Compound, Space group, Case, measured, Theory, Remark, Result
Cu2Ni, "Fm-3m, no. 225", -, -, GGA-PBEsol, -, V/N 13.2 Å³/atom
ZrWO5, Amm2, -, -, r²SCAN, doubtful: it includes the strain energy of another functional's geometry, E_form -2.80 eV/atom
Ge4SSeTe2, "P2/m, no. 10", -, -, GGA-PBEsol, -, isotropic shear modulus μ (Hill approximation) 46.66 GPa; VRH-averaged elastic modulus E 111.8 GPa; Poisson's ratio (Voigt–Reuss–Hill average) 0.199; isotropic aggregate V_P 4.563 km s⁻¹; v_t (polycrystal) 2.799 km s⁻¹; elastic Debye temperature θ_D 324.0 K
MgSe2Zn, "P3m1, no. 156", -, -, GGA-PBEsol, without LO-TO splitting, highest Γ-point phonon frequency 320 cm^-1
Ga5PSb4, "Imm2, no. 44", -, -, MACE-MPA-0 (machine-learned potential), -, frequency of the lowest Γ-point optical mode (negative values denote imaginary frequencies) 47.45 cm^-1
LiOsO3, R-3c, -, -, LAK, -, density of electronic states g(E) within roughly 0.2 eV on either side of the Fermi level 0.530 states/eV per atom
SSeZr, "P3m1, no. 156", -, -, GFN1-xTB (tight binding), doubtful: it relaxed to a cell whose proportions differ from the given one's by over 8%, V/N 22.4 Å³/atom
antiperovskite Cr3GaN, Pm-3m, -, -, GGA-PBE, -, V/N 11.2 Å³/atom
AuC6, "P6/mmm, no. 191", -, -, GGA-PBEsol, -, cell parameter a 4.258 Å; mass density 5.242 g cm⁻³; avg. NN distance r_NN 1.651 Å; distance from carbon to the closest atom in its first coordination shell 1.415 Å; longest C–X distance (X = first-shell neighbor) 1.421 Å
CoFe2, "Fmmm, no. 69", -, -, PET-OMat-S (machine-learned potential), -, V/N 11.5 Å³/atom
GaB5N4P2, Amm2, -, -, PBE+D3(BJ), -, cell parameter a 6.728 Å; unit-cell edge length b 2.825 Å; cell length c 15.15 Å; mass density 2.787 g cm⁻³; avg. NN distance r_NN 1.561 Å; distance from nitrogen to the closest atom in its first coordination shell 1.386 Å
CCrNTi, "R3m, no. 160", -, -, r²SCAN, not the ground state, density of electronic states g(E) within roughly 0.2 eV on either side of the Fermi level 0.360 states/eV per atom; avg. Fermi velocity v_F 3.718 10⁵ m/s; near-E_F spin polarization 51.72 %; highest spin magnetic moment among all atomic sites 2.209 μ_B
Ag4CdLa2Mg, "P4/mmm, no. 123", -, -, GGA-PBEsol, -, calculated bandgap energy 0.00 eV
Co3RuSi4, "R3, no. 146", -, -, GGA-PBE, -, total magnetic moment per atom 0.11 μB per atom
Ga2NP, Cm, -, -, DFT-LDA, -, density of electronic states g(E) within roughly 0.4 eV on either side of the Fermi level 0.019 states/eV per atom
Mo3ReS5Se3, "P3m1, no. 156", +0.8% biaxial strain in the (0001) plane, -, DFT-LDA, -, density of electronic states g(E) within roughly 0.4 eV on either side of the Fermi level 0.252 states/eV per atom; highest spin magnetic moment among all atomic sites 0.000 μ_B
CdCu3O4, "Pm, no. 6", +3.6% biaxial strain in the (001) plane, -, GGA-PBEsol, -, total DOS at the Fermi energy 0.666 states/eV per atom; mean in-plane normal stress in the tension-positive convention 4.196 GPa
monoclinic tantalum ditelluride, "C2/m, no. 12", "+2% uniaxial strain along [100], other dimensions held", -, PBE+D3(BJ), -, "density of electronic states g(E) within roughly 0.2 eV on either side of the Fermi level 0.358 states/eV per atom; E(ε) − E(0) 2.000 meV per atom; σ (uniaxial, tension positive) 1.241 GPa"
As3In4P, "P-43m, no. 215", -, -, GGA-PBE, -, E_form -0.24 eV/atom
δ-AuSn, P63/mmc, -4.5% biaxial strain in the (11-20) plane, -, GGA-PBEsol, doubtful, avg. Fermi velocity v_F 9.983 10⁵ m/s
CoRh3, "Cmmm, no. 65", -, -, GGA-PBEsol, -, mass density 11.55 g cm⁻³; avg. NN distance r_NN 2.532 Å; cell parameter a 2.651 Å; unit-cell edge length b 4.512 Å; cell length c 8.836 Å; average Rh-site bond length (14 nearest neighbors) 2.777 Å
antifluorite Na2S, Fm-3m, -, "formation enthalpy = -372 kJ/mol, or -1.29 eV/atom (cubic, 298 K)", PET-OMat-S (machine-learned potential), -, E_form -1.08 eV/atom
TaNbRu6, P4/mmm, -0.75% biaxial strain in the (100) plane, -, GGA-PBEsol, -, cell length c 7.621 Å; mass density 12.87 g cm⁻³; avg. NN distance r_NN 2.701 Å; distance from ruthenium to the closest atom in its first coordination shell 2.701 Å; longest Ru–X distance (X = first-shell neighbor) 2.730 Å; lattice strain perpendicular to the (100) planes 0.824 %
HfSeTe, -, sheet, -, GGA-PBE, -, density of electronic states g(E) within roughly 0.2 eV on either side of the Fermi level 0.172 states/eV per atom